DFT results

We ran HSEsol+SOC on Ta2AlC MAX phase(10-10) surface (space group #194) (13.3 Å slab) (remark: doubtful: it includes the strain energy of another functional's geometry) and found that its surface energy per unit area is 3.45 J m⁻².
We ran SevenNet-l3i5 (machine-learned potential) on the (100) surface of AgInGeO4 (space group I-4) (13.5 Å film) and found that its surface energy per unit area is 0.65 J m⁻².
When Pt4Au(100) surface (space group #87) (9.4 Å slab) is calculated with r2SCAN+SOC (remark: doubtful: it includes the strain energy of another functional's geometry), the surface energy per unit area is 1.88 J m⁻².
We ran r2SCAN on the (101) surface of Cr2Rh3 (space group I4/mmm) (7.8 Å film) (remark: doubtful: the cells may be in different spin or electronic states, so their differences needn't come from the stated change) and found that its surface energy per unit area is 1.88 J m⁻².
We ran PET-OMAD-S (machine-learned potential) on Y4Zn3Sn(10-10) surface (space group #166) (5.8 Å slab) and found that its surface energy per unit area is 1.13 J m⁻².
When LaBS3(100) surface (space group #11) (5.0 Å slab) is calculated with SevenNet-0 (machine-learned potential), the surface energy per unit area is 0.17 J m⁻².
We ran PBEsol on Mg4AlSn(101) surface (space group #123) (7.7 Å slab) and found that its surface energy per unit area is 0.50 J m⁻².
We ran r2SCAN on Au2Cu2Sn3Bi(11-20) surface (space group #156) (10.7 Å slab) and found that its surface energy per unit area is 0.70 J m⁻².
When Sc4Ru3Si(110) surface (space group #123) (11.4 Å slab) is calculated with SG4 (remark: doubtful: it includes the strain energy of another functional's geometry), the surface energy per unit area is 2.00 J m⁻².
When anti-Ruddlesden-Popper Na4OI2(100) surface (4.6 Å slab) is calculated with MS-PBEl (remark: doubtful: it includes the strain energy of another functional's geometry), the surface energy per unit area is 0.20 J m⁻².
When the (11-20) surface of MgLuAlO4 (space group R3m) (5.0 Å film) is calculated with r2SCAN+D3(BJ), the surface energy per unit area is 1.62 J m⁻².
We ran AM05 on FeCo4Ni8(100) surface (space group #12) (11.7 Å slab) (remark: doubtful: it includes the strain energy of another functional's geometry) and found that its surface energy per unit area is 3.39 J m⁻².
When SrHgPb(11-20) surface (space group #186) (10.0 Å slab) is calculated with PBEsol, the surface energy per unit area is 0.68 J m⁻².
We ran PBEsol on the (11-20) surface of Nb4InB2P (space group P-6m2) (4.9 Å film) and found that its surface energy per unit area is 2.83 J m⁻².
We ran MACE-MPA-0 (machine-learned potential) on the (010) surface of Ca2AlNbO6 (space group P21/c) (10.8 Å film) and found that its surface energy per unit area is 1.21 J m⁻².
When Au5Cu(10-10) surface (space group #189) (8.5 Å slab) is calculated with WC (remark: doubtful: it includes the strain energy of another functional's geometry), the surface energy per unit area is 1.20 J m⁻².
We ran HSE03 on C40 titanium disilicide(0001) surface (space group #180) (8.7 Å slab) (remark: doubtful: it includes the strain energy of another functional's geometry) and found that its surface energy per unit area is 2.01 J m⁻².
When the (010) surface of PdAuAg4 (space group C2/m) (6.1 Å film) is calculated with r2SCAN, the surface energy per unit area is 1.16 J m⁻².
We ran PET-OMAD-S (machine-learned potential) on Ca3Zn2Ge4(110) surface (space group #12) (11.7 Å slab) and found that its surface energy per unit area is 0.75 J m⁻².
We ran HISS+SOC on Mg2HgZnS4(100) surface (space group #121) (8.5 Å slab) (remark: doubtful: it includes the strain energy of another functional's geometry) and found that its surface energy per unit area is 1.09 J m⁻².
We ran MACE-MPA-0+D3(BJ) (machine-learned potential) on Li4CuNCl2(100) surface (space group #71) (9.0 Å slab) and found that its surface energy per unit area is 1.00 J m⁻².
We ran PBEsol on the (110) surface of TiTa2Ru4Al (space group P4/mmm) (6.6 Å film) and found that its surface energy per unit area is 2.63 J m⁻².
We ran r2SCAN on Sc2GeN(11-20) surface (space group #194) (8.0 Å slab) and found that its surface energy per unit area is 1.62 J m⁻².
When ZrPdSn(10-10) surface (space group #194) (12.1 Å slab) is calculated with vdW-DF (remark: doubtful: it includes the strain energy of another functional's geometry), the surface energy per unit area is 1.15 J m⁻².
When CdSnGe2O6(001) surface (space group #15) (10.5 Å slab) is calculated with LDA (remark: doubtful: it includes the strain energy of another functional's geometry), the surface energy per unit area is 0.81 J m⁻².
When Sr4SnP(101) surface (space group #123) (13.1 Å slab) is calculated with HSE06 (remark: doubtful: it includes the strain energy of another functional's geometry), the surface energy per unit area is 0.41 J m⁻².
We ran PBEsol on the (100) surface of Ge2STe (space group P21/m) (5.8 Å film) (remark: doubtful: the cell's symmetry or starting geometry may have kept it from a lower structure) and found that its surface energy per unit area is 0.16 J m⁻².
When the (100) surface of Ag2Cu3 (space group P4/mmm) (9.7 Å film) is calculated with r2SCAN, the surface energy per unit area is 1.36 J m⁻².
When Ag2CdSiS3Te(010) surface (space group #8) (15.7 Å slab) is calculated with optB88-vdW (remark: doubtful: it includes the strain energy of another functional's geometry), the surface energy per unit area is 0.48 J m⁻².
When SnSi8C(010) surface (space group #8) (7.4 Å slab) is calculated with PET-MAD-S 1.6 (machine-learned potential), the surface energy per unit area is 1.27 J m⁻².
When MgY2Au(110) surface (space group #123) (7.8 Å slab) is calculated with PBEsol, the surface energy per unit area is 1.10 J m⁻².
When the (110) surface of MoAl4 (space group I4/m) (9.3 Å film) is calculated with HISS (remark: doubtful: it includes the strain energy of another functional's geometry), the surface energy per unit area is 1.82 J m⁻².